Computed values

Experimentally, LaSe (Fm-3m) has a bulk modulus of 74 GPa. Within PET-OMAD-S (machine-learned potential), rock-salt lanthanum monoselenide is found to have a bulk modulus of 86 GPa. Within hybrid DFT (HSE06), PdIrV [P6₃/mmc, no. 194] is found to have a bulk modulus of 275 GPa. ordered Sr₀.₅Ca₀.₅F [R3̄m, no. 166] was studied in hybrid DFT (HSE06), where its bulk modulus equals 43 GPa. Within PET-OMAD-S (machine-learned potential), Cd5SSe4 [I-4] is found to have a bulk modulus of 53 GPa.